compound	space group	system	method	remark	⁹⁹Tc Fermi contact coupling [MHz]	technetium-99 anisotropic hyperfine coupling b (A∥ = a + 2b) [MHz]
alpha-alumina	R-3c, #167	technetium incorporated on the aluminum sublattice (Tc_Al), charge +1, spin 3/2, about C3 symmetry, nucleus: Tc with 6 O at 1.96 to 2.00 Å, part of the defect and with the most spin	PBEsol on HSE06 geometries	transition-metal guests' couplings missed their lab check; the orbital term is left out, and may be large	-235	1.87